Simulation summary

dimer-reconstructed Si(100)-(2×1) surface with each dimer atom capped by one H, etch step (*Ge)2(*GeH)SiF + HF(g) + H2O(g) → (*Ge)(*GeH)SiF2 + *GeH + H2O(g) (HF breaking the Si-Ge back bond, with H2O as the proton's relay; Ge in place of three of the site's Si neighbours), surface unit cell of 1.18 nm² by rev-vdW-DF2//r2SCAN+rVV10 (remark: r2SCAN+rVV10 missed its lab check on barriers; a higher saddle may lie on the way; the saddle covers only a later part of the step) => activation energy from the adsorbed state 1.02 eV, ΔE$_{TS}$ (relative to the separated reactants) 0.24 eV
α-cristobalite SiO2(101) with 4.9 single silanols per nm², reaction O-H* + SiH3(NSi2H6) → O-SiH2(NSi2H6)* + H2 (first ligand exchange), 1.63 nm² cell by r2SCAN+rVV10 (remark: this method missed its lab check on barriers) => activation energy from the adsorbed state 1.46 eV, ΔE$_{TS}$ (vs. separated reactants) 0.94 eV, reverse barrier from the adsorbed products 2.23 eV